{"formula": "monoclinic ZrO2", "sg": "P21/c", "case": "aluminum on the zirconium site paired with scandium on the zirconium site", "xc": "HSE", "remark": "the host may rearrange around Al_Zr–Sc_Zr(0); the host may rearrange around Al_Zr(+1); the host may rearrange around Sc_Zr(+1)", "complex binding energy (Fermi level at the host's own trapped hole's level, energy released on pairing) [eV]": 0.59}
{"formula": "α-Al2O3", "case": "lanthanum on the aluminum site paired with the oxygen vacancy", "xc": "r²SCAN", "complex binding energy (La_Al^0 + Vac_O^2+ → (La_Al-Vac_O)^2+, energy released on pairing) [eV]": 2.73, "complex binding energy (La_Al^0 + Vac_O^+ → (La_Al-Vac_O)^+, energy released on pairing) [eV]": 1.99, "complex binding energy (La_Al^0 + Vac_O^0 → (La_Al-Vac_O)^0, energy released on pairing) [eV]": 1.29, "complex binding energy (La_Al^0 + Vac_O^- → (La_Al-Vac_O)^-, energy released on pairing) [eV]": 2.27, "complex binding energy (La_Al^0 + Vac_O^2- → (La_Al-Vac_O)^2-, energy released on pairing) [eV]": 2.29}
{"formula": "beta-Si3N4", "case": "oxygen on the nitrogen site paired with a silicon antisite on the nitrogen site", "xc": "HSE", "remark": "the host may rearrange around O_N(-1)", "complex binding energy (O_N^- + Si_N^- → (O_N-Si_N)^2-, energy released on pairing) [eV]": 0.36}
{"formula": "cubic Y2O3", "sg": "Ia-3", "case": "silicon on the yttrium site paired with the yttrium vacancy", "xc": "HSE", "remark": "the host may rearrange around Si_Y–v_Y(+1)", "complex binding energy (Si_Y^+ + Vac_Y^0 → (Si_Y-Vac_Y)^+, energy released on pairing) [eV]": 1.37}
{"formula": "4H-SiC", "sg": "P63mc", "case": "germanium on the silicon site paired with vanadium on the silicon site", "xc": "r²SCAN", "complex binding energy (Ge_Si^0 + V_Si^+ → (Ge_Si-V_Si)^+, energy released on pairing) [eV]": 0.02, "complex binding energy (Ge_Si^0 + V_Si^0 → (Ge_Si-V_Si)^0, energy released on pairing) [eV]": 0.01, "complex binding energy (Ge_Si^0 + V_Si^- → (Ge_Si-V_Si)^-, energy released on pairing) [eV]": -0.03}
{"formula": "alpha-quartz SiO2", "sg": "P3221", "case": "carbon on the silicon site paired with an oxygen self-interstitial", "xc": "HSE", "complex binding energy (C_Si^0 + O_i^+ → (C_Si-O_i)^+, energy released on pairing) [eV]": 1.77, "complex binding energy (C_Si^0 + O_i^0 → (C_Si-O_i)^0, energy released on pairing) [eV]": 1.16}
{"formula": "HfO2", "sg": "Pca21", "case": "Mg on Hf's site next to Ta on Hf's site", "xc": "r²SCAN", "remark": "some electrons of Mg_Hf–Ta_Hf(-6) may be the host's own; Mg_Hf–Ta_Hf(-6) may not be converged; some electrons of Ta_Hf(-4) may be the host's own", "complex binding energy (Mg_Hf^2- + Ta_Hf^4- → (Mg_Hf-Ta_Hf)^6-, energy released on pairing) [eV]": -1.01}
{"formula": "HfZrO4", "sg": "Pc", "case": "aluminum on the hafnium site paired with tantalum on the hafnium site, modeled as an ordered alloy", "xc": "PBE0", "remark": "the host may rearrange around Al_Hf–Ta_Hf(+2); the host may rearrange around Al_Hf(+1)", "complex binding energy (Al_Hf^+ + Ta_Hf^+ → (Al_Hf-Ta_Hf)^2+, energy released on pairing) [eV]": 0.14}